* orthorhombic C1 Ge3 Pb2 Sn2 (Pmm2): r²SCAN (remark: without LO-TO splitting) highest optical phonon frequency at Γ 403 cm^-1